According to PBEsol ΔSCF on r²SCAN+rVV10 geometries, a surface N atom (bonded to 2 H and Al, and to Al of the adsorbate; donating 2 H bonds to N; level with the adsorbate-free surface's top heavy atom) beside the adsorbed product of the step N-H* + AlMe2Cl → N-AlMeCl* + CH4 on AlN(10-10) with 1 ML of NH2 on Al and 1 ML of H on N (1 ML = one per top-layer atom of that element) (coverage 1.08 per nm²) (remark: its lab check passed, but had no case like this; the product may have lower forms) has a core-level N 1s binding energy (from the vacuum level of the adsorbate-free surface, calibrated to one measured line) of 402.69 eV and a core-level N 1s binding-energy shift (relative to the substrate's own line) of 1.75 eV.
At the PBEsol ΔSCF on r²SCAN+rVV10 geometries level, an N atom (in C12H33N4Zr; bonded to H, 2 C and Zr; donating an H bond to O) of reacted Zr(NEtMe)4 (turned into C12H33N4Zr (with H from the slab, on O)) on α-quartz SiO2(0001) with 9.7 geminal silanols per nm² (coverage 0.70 per nm²) (remark: its lab check passed, but had no case like this; other products may be lower) shows a core-level N 1s binding energy (from the vacuum level of the adsorbate-free surface, calibrated to one measured line) of 405.32 eV.
At the RPBE ΔSCF on r²SCAN+rVV10 geometries level, an N atom (bonded to 2 C and Zr; one of 2 alike) of intact adsorbed Zr(NMe2)4 on Ru(0001), with a quarter layer of O in hcp hollows (2×2) (coverage 0.99 per nm²) (remark: its lab check passed, but had no case like this; the hole is probably overscreened in this small cell) shows a core-level N 1s binding energy (from the Fermi level, calibrated to one measured line) of 397.71 eV.
At the r²SCAN ΔSCF on r²SCAN+rVV10 geometries level, a surface N atom (bonded to 3 Ga, and to Si of the adsorbate; 0.1 Å above the adsorbate-free surface's top heavy atom) beside reacted SiH2Cl2 (split into ClH2Si (on Ga and N) and Cl (on Ga)) on bare GaN(10-10) (coverage 1.01 per nm²) (remark: its lab check passed, but had no case like this; other products may be lower) shows a core-level N 1s binding energy (from the vacuum level of the adsorbate-free surface, calibrated to one measured line) of 402.60 eV, a core-level N 1s binding-energy shift (relative to the substrate's own line) of 0.81 eV, an initial-state part of the N 1s shift (relative to the substrate's own line) of 0.44 eV and a final-state (screening) part of the N 1s shift (relative to the substrate's own line) of 0.37 eV.
According to PBEsol ΔSCF on r²SCAN+rVV10 geometries, an N atom (in C6H18N3Sn; bonded to 2 C and Sn, and to Zn of the surface; one of 2 alike) of the adsorbed product of the step O-H* + Sn(NMe2)4 → O-Sn(NMe2)3* + HNMe2 on hydroxylated wurtzite ZnO(0001) with a bridging OH density of 5.6 × 10¹⁴ cm⁻² (coverage 0.92 per nm²) (remark: its lab check passed, but had no case like this; the slab has an unscreened polarization field; the slab's own field lowers the top's lines by roughly 0.2 eV against the substrate's; the product may have lower forms) has a core-level N 1s binding energy (from the vacuum level of the adsorbate-free surface, calibrated to one measured line) of 401.32 eV.
According to PBEsol ΔSCF on r²SCAN geometries, an N atom (bonded to 6 Ti at 2.11 to 2.13 Å; 4.2 Å into the electrode from the electrode's outer plane) in a stack of amorphous Al2O3 layer between (001)-oriented TiN electrodes (remark: atoms' shifts narrowly missed their lab check; one small model of the interface; the stack has a lower, rebuilt form) has a core-level N 1s binding energy (from the Fermi level, calibrated to one measured line) of 397.37 eV, a core-level N 1s binding-energy shift (relative to the mean line inside the electrode) of 0.00 eV, an initial-state part of the N 1s shift (relative to the mean line inside the electrode) of 0.00 eV and a final-state (screening) part of the N 1s shift (relative to the mean line inside the electrode) of 0.00 eV.
According to HSE06 ΔSCF, an added N atom (bonded to 3 C at 1.55 to 1.59 Å; 3.2 Å into the 4H-SiC from the interface at the Si face (0001) of 4H-SiC) at a C vacancy with 3 N in place of 3 Si beside it (charge +3; 3.7 Å into the 4H-SiC from the interface at the Si face (0001) of 4H-SiC) in a stack of 4H-SiC with SiO2 films on its polar faces (remark: atoms' shifts narrowly missed their lab check; one small model of the interface; includes a wider rearrangement of the stack; atoms move off their sites) has a core-level N 1s binding energy (from the valence band maximum of 4H-SiC, calibrated to one measured line) of 398.73 eV.
At the RPBE ΔSCF on r²SCAN+rVV10 geometries level, an N atom (bonded to 2 C, and to 2 Mo of the surface) of intact adsorbed pyridine on O-covered Mo(110) (0.50 ML, threefold sites, 2×1) (coverage 0.89 per nm²) (remark: its lab check passed, but had no case like this) shows a core-level N 1s binding energy (from the Fermi level, calibrated to one measured line) of 399.21 eV.
At the r²SCAN ΔSCF on r²SCAN+rVV10 geometries level, an N atom (bonded to 3 C; one of 2 alike) of intact adsorbed 1,3-dimethylimidazol-2-ylidene on bare (100) face of TiN (coverage 0.86 per nm²) (remark: its lab check passed, but had no case like this; the hole is probably overscreened in this small cell) shows a core-level N 1s binding energy (from the Fermi level, calibrated to one measured line) of 401.68 eV, a core-level N 1s binding-energy shift (relative to the substrate's own line) of 4.46 eV and a final-state (screening) part of the N 1s shift (relative to the substrate's own line) of 0.97 eV.
At the HSE06 ΔSCF on r²SCAN+rVV10 geometries level, an N atom (in C2H7N, which has no bond to the surface; bonded to H and 2 C) of reacted Hf(NMe2)4 (split into C6H18HfN3 (on Hf and O) and C2H7N (with H from the slab, with no bond to the surface)) on hydroxylated m-HfO2(-111) slab with 2.3 singly coordinated and 2.3 bridge-bonded OH groups per nm² of surface (coverage 0.76 per nm²) (remark: its lab check passed, but had no case like this; other products may be lower) shows a core-level N 1s binding energy (from the vacuum level of the adsorbate-free surface, calibrated to one measured line) of 404.16 eV.
At the r²SCAN ΔSCF level, the mean line of the regular N atoms inside the electrode in a stack of amorphous HfO2 between TaN(001) electrodes (remark: one small model of the interface) shows a core-level N 1s binding energy (from the Fermi level, calibrated to one measured line) of 397.88 eV.
At the HSE06 ΔSCF on r²SCAN+rVV10 geometries level, an N atom (in C6H16HfN2; bonded to 2 C and Hf; accepting an H bond from O; one of 2 alike) of the adsorbed product of the step O-H* + O-Hf(NEtMe)3* → (O)2Hf(NEtMe)2* + HNEtMe (earlier: Hf(NEtMe)4 binds at O-H and loses NEtMe as HNEtMe) on hydroxylated α-Al2O3(0001), with 15.3 bridging OH per nm² (coverage 0.73 per nm²) (remark: its lab check passed, but had no case like this; the product may have lower forms) shows a core-level N 1s binding energy (from the vacuum level of the adsorbate-free surface, calibrated to one measured line) of 401.55 eV.